GGA-PBEsol run on bromellite (beryllium monoxide), interstitial Pt (Pt_i), at the lowest point of the migration energy curve (remark: a rival form or path lies close; not checked against measurements) finished: lowest principal value of the elastic dipole (positive if it expands the crystal) (charge 0) = 28.5 eV, middle principal value of the elastic dipole (positive if it expands the crystal) (charge 0) = 29.7 eV, highest principal value of the elastic dipole (positive if it expands the crystal) (charge 0) = 44.1 eV